Calculated properties

Crystal, Space group, Case, Theory, Remark, Result
tetragonal ordered AlP0.5As0.5, "P-4m2, No. 115", "uniaxial strain ∥ [110]: +2%, transverse dimensions constant", r²SCAN+rVV10, -, "strain energy Es 3.387 meV/atom; σ (uniaxial, tension positive) 2.533 GPa"
tetragonal LiCuBr2, "P-4m2, No. 115", +0.75% equibiaxial strain in (001), PBE+D3(BJ), -, strain energy Es 0.159 meV/atom; average in-plane stress (σxx + σyy)/2 (tensile > 0) 0.186 GPa
monoclinic cobalt aluminide (CoAl), "Cm, No. 8", +2% equibiaxial strain in (010), DFT (PBEsol), doubtful, strain energy Es 8.817 meV/atom
monoclinic tantala (Ta2O5), "C2/m, No. 12", -1% equibiaxial strain in (001), optB88-vdW, -, strain energy Es 3.558 meV/atom; average in-plane stress (σxx + σyy)/2 (tensile > 0) -4.284 GPa
trigonal copper gallium disulfide (CuGaS2), "P3m1, No. 156", -1.5% equibiaxial strain in (0001), PET-MAD-S 1.6 (machine-learned potential), -, strain energy Es 4.344 meV/atom; average in-plane stress (σxx + σyy)/2 (tensile > 0) -2.469 GPa
hexagonal VMnFe4, "P-6m2, No. 187", +3% equibiaxial strain in (0001), MACE-MPA-0 (machine-learned potential), -, strain energy Es 17.41 meV/atom; average in-plane stress (σxx + σyy)/2 (tensile > 0) 7.396 GPa
orthorhombic Rb2PtS2, "Immm, No. 71", uniaxial strain ∥ [100]: -1.2%, DFT (PBE), -, "strain energy Es 1.333 meV/atom; σ (uniaxial, tension positive) -1.273 GPa"
tetragonal Fe2IrPd, "P4/mmm, No. 123", +1.6% equibiaxial strain in (001), PET-OMat-S (machine-learned potential), -, strain energy Es 3.723 meV/atom; average in-plane stress (σxx + σyy)/2 (tensile > 0) 2.587 GPa